First-principles data

tetragonal CrFe4Ir4 in I4/mmm, tetragonal by DFT-r2SCAN (remark: doubtful) => density of states within about 0.4 eV of the Fermi level 0.811 states/eV per atom, spin polarisation near the Fermi level -13.34 %, shear modulus (Hill average) 91.77 GPa, Young's modulus (Hill average) 242.0 GPa, elastic constant C11 330.3 GPa, elastic constant C12 185.8 GPa
triclinic LiC2HO2 in P-1, triclinic, (110) surface, film 8.9 angstroms in thickness by DFT-HSE06 => ionization potential 7.75 eV